Cd3CaO4 in Pm-3m, no. 221 by DFT-HSE06 -> theoretical direct band gap 2.49 eV
Be3BaO4 in P-62c, no. 190 by DFT-HSE06 -> theoretical direct band gap 5.97 eV
GaInLiAsTe2 in Imm2, no. 44 by r²SCAN+rVV10 -> theoretical direct band gap 0.91 eV
SnTiO4 in P-42_1m, no. 113 by DFT-HSE06 -> theoretical direct band gap 3.53 eV, crystallographic density D_x 5.72 g/cm3, formation energy with respect to competing phases 52 meV per atom
Cd5Cu2Cs4S8 in C2, no. 5 by DFT-HSE06 -> theoretical direct band gap 3.20 eV
Mg3H4O in P3m1, no. 156 by DFT-HSE06 -> theoretical direct band gap 5.72 eV
AlSn2Ge2TaO12 in Cmm2, no. 35 by DFT-HSE06 -> theoretical direct band gap 3.69 eV
ordered Cd0.5Zn0.5As2 in Pc, no. 7 by DFT-HSE06 -> theoretical direct band gap 1.62 eV
Ni3MgO7 in P-1, no. 2 by DFT-HSE06 -> theoretical direct band gap 2.74 eV
PdTl2Se2 in Pm-3m, no. 221 by DFT-HSE06 -> theoretical direct band gap 0.72 eV, crystallographic density D_x 7.94 g/cm3, formation energy with respect to competing phases 92 meV per atom
NiFeTi2As2 in I-42d, no. 122 by DFT-HSE06 -> theoretical direct band gap 1.65 eV
TiPt2O6 in P-31m, no. 162 by DFT-HSE06 -> theoretical direct band gap 2.37 eV
Sn2Ba3O5S2 in P4/mmm, no. 123 by DFT-HSE06 -> theoretical direct band gap 1.50 eV
MgAl2Ti3O10 in Cm by DFT-HSE06 -> theoretical direct band gap 4.47 eV
Mn3Mg2O8 in C2/m, no. 12 by DFT-HSE06 -> theoretical direct band gap 3.85 eV
AgCuB2S4 in I-4 by DFT-HSE06 -> theoretical direct band gap 3.04 eV, theoretical SOC-corrected band gap 2.90 eV